MgCuGaAl3O8 in R3m
functional: PBEsol
remark: doubtful
density of electronic states g(E) within roughly 0.4 eV on either side of the Fermi level: 0.238 states/eV per atom
spin polarization near the Fermi level: -76.05 %

WRuIr2O8 in Pmmm, orthorhombic
functional: PBE
density of electronic states g(E) within roughly 0.4 eV on either side of the Fermi level: 0.473 states/eV per atom